First-principles data

FeNiSn in Cmcm, (001) surface | r²SCAN | WF 4.08 eV
HfTa2Au in P4/nmm, (001) surface | r²SCAN | WF 4.63 eV
ScHf$_{9}$N$_{12}$(310) surface in P2/m, No. 10 | r²SCAN | WF 2.40 eV
Sc$_{2}$ZrWRu$_{4}$(11$\bar{2}$0) surface in R$\bar{3}$m, No. 166 | LDA | WF 4.44 eV
B27-titanium monoboride(112) surface | r²SCAN | WF 3.79 eV
Hf4In2C3 in P-3m1, (0001) surface | r2SCAN+rVV10 | WF 4.23 eV
Ta$_{5}$C$_{3}$N(010) surface in Cm, No. 8 | r²SCAN | WF 3.42 eV
Th$_{2}$GeSe(101) surface in I4$_{1}$/amd, No. 141 | r2SCAN+rVV10 | WF 2.74 eV
Pt3Al in P4/mbm, (101) surface | r²SCAN | WF 5.18 eV
Sc$_{4}$TaN$_{5}$(105) surface in Immm, No. 71 | r²SCAN | WF 2.33 eV
Hf$_{2}$TaW$_{3}$(11$\bar{2}$0) surface in P$\bar{3}$m1, No. 164 | r²SCAN | WF 4.66 eV
Pd$_{2}$GaSn$_{3}$(10$\bar{1}$4) surface in R$\bar{3}$m, No. 166 | r²SCAN | WF 4.32 eV